formula & space group & system & method & result \\
\hline
Sr10(O2)(PO4)6 & #174 & - & hybrid DFT (HSE06) & computed minimum vertical gap between the valence and conduction bands 4.22 eV; computed energy gap including spin-orbit interaction 4.19 eV \\
CsAgZrS3 & #11 & (011) slab & DFT (r2SCAN) & surface energy σ 0.37 J/m^2 \\
Ta3Ga2Si4 & #70 & (331) slab & DFT (r2SCAN) & surface energy σ 2.07 J/m^2 \\
Sb8O9 & #160 & - & r²SCAN+rVV10 & ρ 5.44 g/cc; E_hull (compound itself excluded from the hull) 109 meV per atom; cohesive energy (E_coh) 3.96 eV/atom \\
Hf11RuN16 & P2 & - & r²SCANh & V/N 10.8 Å^3/atom \\
KSr2Cr4P4 & #12 & - & r²SCAN+rVV10 & net magnetic moment μ 0.00 Bohr magnetons per atom \\
Cs2Be17FeHf18Te18 & #5 & - & r²SCAN+rVV10 & ρ 7.11 g/cc; E_hull (compound itself excluded from the hull) 38 meV per atom; cohesive energy (E_coh) 4.90 eV/atom; N(EF) 0.25 per eV per atom \\
tin(IV) pyrophosphate & #176 & (10-10) slab & band alignment in G0W0 (on r²SCAN's bands) & G0W0 ionization potential 10.78 eV; E_vac − E_CBM (G0W0, most stable face) 2.75 eV \\